Calculated properties

DFT (PBEsol) predicts that diffusion of the interstitial B along the (103)[010] symmetric tilt grain boundary in C11b MoSi2 (remark: not checked against measurements) has a ΔEm ([010]) of 2.70 eV, a ΔEm ([-301]) of 2.73 eV, a minimum migration barrier over directions, relative to the bulk value of 0.75 eV and a migration barrier in the easiest direction minus the bulk's, plus the segregation energy of 0.18 eV.

r2SCAN on r2SCAN+rVV10 geometries gives an N atom (bonded to 2 C and Hf, and to Ir of the surface; one of 2 alike) of intact adsorbed HfCp(NMe2)3 on clean (111) surface of iridium (coverage 0.98 per nm²) (remark: partly dissociated, with a bond stretched by over 18%) a Q_Bader of N (ground state) of -1.15 e, a Bader atomic charge q(N) in the core-hole final state, hole charge counted of -1.16 e, an adsorbate Bader electron gain in the core-hole state (overstates charge transfer) of 0.73 and a spread of the N 1s initial-state shifts across like atoms (highest minus lowest) of 0.08 eV.

B2GP-PLYP-D3(BJ)//ωB97X-D3(BJ) gives gaseous Zr(NMe2)3(O2CH) (name: tris(dimethylamido)(formato)zirconium) (remark: not checked against measurements) a VIE of 7.74 eV and an adiabatic ionization energy of 6.85 eV.

harmonic transition-state theory on RPBE//rev-vdW-DF2 predicts that the step in which adsorbed Ti(CH3)Cl3 and adsorbed SiCl3 react to give adsorbed Ti(CH3)Cl2 and adsorbed SiCl4 on Si/Ti-terminated Ti5Si3(0001) (remark: the program warned about an electronic state; the path may rise further; only an estimate, as no saddle converged) has a log10 of the forward rate constant in site⁻¹ s⁻¹ at 200 °C and unit coverages of -19.4, a log10 of the forward rate constant in site⁻¹ s⁻¹ at 300 °C and unit coverages of -13.4, a log10 of the forward rate constant in site⁻¹ s⁻¹ at 400 °C and unit coverages of -9.2 and a 300 °C reverse rate constant per site at unit coverages, log10(k/s⁻¹) of -9.6.

r2SCAN meta-GGA predicts that an O atom (bonded to 1 Ga and 2 Zn; 3.83 Å from the defect) at interstitial H (charge -1; as a hydroxyl; nearest metals Ga at 2.4 Å, Zn at 2.7 Å, Ga at 2.7 Å, Ga at 3.0 Å and Zn at 3.1 Å) in gallium zinc oxide (amorphous, 2 Ga per 1 Zn) (remark: not checked against measurements; a learned potential made the glass; metals trap two of the electrons; without the cell's charged background, about 0.2 eV higher per unit of positive charge; with the core hole its sign may differ) has an initial-state O 1s binding energy relative to the average for oxygen in the defect-free film of -0.30 eV and a defect-induced initial-state shift in the O 1s binding energy of the same atom of -0.05 eV.

DD-r2SCAN gives a pair made of a substitutional Si impurity at the Al site and a substitutional Y impurity at the Al site in alpha-alumina (R-3c) (in its lowest form at each charge) (remark: not checked against measurements) a relaxation volume ΔV_rel of the -1 charge state, Fermi energy at the valence band edge of 23.5 Å3, a ΔV_rel (q = -1, EF = EC) of 15.4 Å3, a strain derivative of the defect formation energy, dE_f/dε, for biaxial tension in the (001) plane, q = -1, EF at the VBM of -764 meV/% and a rate of change of formation energy with axial tensile strain, stress applied along [100] only, charge -1, electron chemical potential at the valence band maximum of -270 meV/%.

PBEsol on HSE06 geometries predicts that interstitial O (charge +2; 1.8 Å into the amorphous HfO2 from the interface; nearest its centre are O at 0.0 Å, Hf at 2.1 Å and Hf at 2.2 Å) in a stack of HfO2 on SiO2 (both amorphous) (remark: atoms' shifts narrowly missed their lab check; one small model of the interface; includes a wider rearrangement of the stack; atoms move off their sites) has an average initial-state O 1s BE shift due to the defect for the 2 atoms in the lower-valued of 2 groups 2.8 Å from its center of 0.91 eV, an initial-state ΔBE(O 1s) due to the defect (single atom, higher ΔBE of 2 site types 2.8 Å from defect center) of 3.29 eV, an O 1s ΔBE due to the defect (initial state, single atom, r = 2.9 Å from the defect centre) of 0.45 eV, an O 1s ΔBE due to the defect (initial state, single atom, r = 3.0 Å from the defect centre) of 0.58 eV, a defect-induced chemical shift of the oxygen 1s binding energy (initial state, one atom, lower-valued of 2 environments at 3.1 Å from the defect centre) of 0.81 eV and an initial-state ΔBE(O 1s) due to the defect (single atom, higher ΔBE of 2 site types 3.1 Å from defect center) of 2.97 eV.

r2SCAN ΔSCF on r2SCAN+rVV10 geometries predicts that an N atom (in C6H16NSi; bonded to 2 C and Si) of reacted SiH3(NiPr2) (split into C6H16NSi (on O) and H (on Zn)) on hydroxylated wurtzite ZnO(0001) surface with 5.6 OH per nm² in bridge sites (coverage 0.92 per nm²) (remark: not checked against measurements; the slab has an unscreened polarization field; other products may be lower) has a shift in N 1s binding energy from that of N bonded to 2 C and Si in SiH3(NiPr2) vapor of -2.04 eV, an initial-state part of the N 1s binding-energy shift relative to N bonded to 2 C and Si in gas-phase SiH3(NiPr2) of -0.95 eV and a relaxation part of the N 1s core-level binding-energy shift relative to N with 2 C and Si neighbors in isolated gas-phase SiH3(NiPr2) of -1.09 eV.